Calculated properties

Compound; Case; Theory; Remark; ⁶⁷Zn NMR quadrupolar coupling parameter C_Q [MHz]; Quadrupole asymmetry parameter η
amorphous InGaZnO4; "Zn atom (bonded to 4 O; 3.46 Å from the defect) at an O vacancy (charge +2; the missing O was bonded to 1 In and 2 Ga; nearest metals In at 2.1 Å, Ga at 2.6 Å, Ga at 2.7 Å, Ga at 2.8 Å and Zn at 3.0 Å)"; r2SCAN meta-GGA; "such values missed their lab check; a learned potential made the glass; includes a lasting rearrangement of the glass"; 31.6; 0.75